Computed values

Compound; Space group; Functional; Calculated minimum vertical band gap [eV]
ordered Cd₀.₂Hg₀.₆Zn₀.₂Se; Imm2; HSE06 hybrid DFT; 0.532